Si: silicon with 1 C and 2 Si added, in charge state +2, structure 3d76c9 / PBEsol / energy from the start -0.96 eV